Crystal  Case  Theory  Remark  Result
interstitial H at the coincidence interface of tetragonal MoSi2(110) with β-Si3N4(0001)  one solute atom per 0.53 nm², matched at 3:1 surface cells, rotated by 29.9°, Si3N4 strained by 3.1% and 2.8%  r2SCAN  this method missed its lab check; an idealized interface, with no sites tried inside the Si3N4; may not be fully relaxed; the fracture surfaces are metastable  ΔW_sep per solute atom (Rice-Wang), solute on the MoSi₂ fracture surface, negative for embrittlement 0.12 eV; solute effect on work of separation, ΔW_sep per unit area, solute on the MoSi₂ cleavage surface 0.04 J/m²
5-atom tungsten cluster on the (0001) surface of titanium  best structure from the search, no reaction with the substrate  RPBE  the same calculation in r2SCAN+rVV10 missed its lab check; rests on an intact structure that is metastable against reacting with the surface; the slab's magnetism may be an artefact  fragmentation energy, N → 3 + 2 atoms, both fragments adsorbed 1.45 eV
solid Al(tBu)3  P21/c molecular crystal, primitive cell of 8 formula units, disorder represented by an ordered model  r²SCAN+rVV10//rev-vdW-DF2  the same calculation in rev-vdW-DF2 missed its lab check on differences between like compounds  static sublimation energy without vibrational contributions 99.5 kJ mol⁻¹; sublimation enthalpy at 298 K from the static energy with a −2RT correction 94.6 kJ mol⁻¹
a-MoO₃ surface (4.1 OH nm⁻²) representing the native oxide of molybdenum  HfI4 adsorbed, supercell area of 1.46 nm²  transition-state theory on rev-vdW-DF2//r²SCAN+rVV10  not checked against measurements; includes a rearrangement of the surface; one patch of a glass that a learned potential made  Arrhenius desorption activation energy of the intact molecule at 250 °C 1.11 eV; log10 of the molecular desorption rate constant in s⁻¹ at 150 °C 4.9; log10 of the molecular desorption rate constant in s⁻¹ at 250 °C 7.5; log10 of the molecular desorption rate constant in s⁻¹ at 350 °C 9.2; log10 of the molecular desorption rate constant in s⁻¹ at 450 °C 10.4